adsorbed Zn(C2H5)2 on Mo(110) with preadsorbed Br at 5.3 atoms/nm², 1.12 nm² surface supercell; r²SCAN+rVV10//rev-vdW-DF2 (remark: the same calculation in rev-vdW-DF2 missed its lab check on clean surfaces; the layer rearranges into a higher form than its reference, and a lower one may exist; an adsorbed state may be short-lived; it may split as it lands); change in adsorption energy from the clean surface (positive if weaker): 0.54 eV
CHOH on Ru(0001) precovered with C6H10 (2,3-dimethylbutadiene) at 1.3 per nm², 1.59 nm² cell, dmbd: 2,3-dimethylbutadiene; rev-vdW-DF2 (remark: this method missed its lab check on clean surfaces; an adsorbed state may be short-lived; the clean surface's cell may differ in width); change in adsorption energy from the clean surface (positive if weaker): 0.08 eV